## Ir in place of one Si atom in the top plane of the Si-terminated C49-TiSi2(021) surface, axes a < c < b
BEEF-vdW on rescaled rev-vdW-DF2 geometries results
remark: the same calculation in rev-vdW-DF2 missed its lab check on pure metals; the real surface would probably be partly covered by its own adatoms
substitution energy of Ir for Si relative to bulk Ir and bulk Si: 0.59 eV
seg. energy (ref. like site at depth 5.4 Å, negative favors this site): -0.34 eV

## CrSi2 in P6222, No. 180, C40-type, [10-10] tensile loading, transverse and shear stresses relaxed
r²SCAN results
dilatation at 1% applied strain in tension: 0.7 %
dilatation at 2.5% applied strain in tension: 1.7 %
dilatation at 5% applied strain in tension: 3.3 %
dilatation at 7.5% applied strain in tension: 4.9 %
dilatation at 10% applied strain in tension: 6.4 %
dilatation at 12.5% applied strain in tension: 7.8 %